formula  case  functional  remark  result
fluorinated wurtzite ZnO(10-10) with 11.9 F per nm²  Mo atom (bonded to 2 O and 2 Cl, and to O and F of the surface) of intact adsorbed MoO2Cl2, coverage 0.75 per nm²  r²SCAN+rVV10  the surface is metastable, as it has a lower form; partly dissociated, with a bond stretched by over 18%; at best metastable, as a reacted form is lower; a bond of the surface opens  smallest bonded Mo–O distance 1.72 angstrom; longest Mo–O bond length 1.74 angstrom; smallest bonded Mo–Cl distance 2.27 angstrom; longest Mo–Cl bond length 2.85 angstrom; length of the Mo-O bond to the substrate 1.91 angstrom; length of the Mo-F bond to the substrate 2.11 angstrom
alpha-cristobalite SiO2 (101) surface carrying 4.9 × 10¹⁴ single silanols/cm²  band of the Si-O stretch of OH bonded to Si (mixed with the motion of the slab's own bonds; the higher in wavenumber of 2 such; one mode per cell) at the reacting site after the step O-HfI3* + H2S → O-HfI2(SH)* + HI (earlier: HfI4 binds at O-H and loses I as HI), 1.6 nm² cell  r²SCAN+rVV10  not checked against measurements; the product may have lower forms  IR intensity per cell with the field normal to the surface 2.9 km/mol
Hf(NEtMe)4 adsorbed on hydroxylated bixbyite In2O3(111), with 3.4 bridging OH per nm²  coverage 0.56 per nm², intact  ωB97M-V//r²SCAN+rVV10  not checked against measurements; at best metastable, as a reacted form is lower in r2SCAN+rVV10; a bond of the surface opens  electronic adsorption energy ΔE_ads, exothermic negative -1.99 eV
bare (111)-oriented Ir  band of the antisymmetric C-H stretch of CH3 bonded to Ga (4 modes per cell) at the reacting site after the step GaMe3 → GaMe2* + Me*, 1.0 nm² cell  PBEsol  not checked against measurements; the product may have lower forms  IR intensity per cell with the field normal to the surface 3.2 km/mol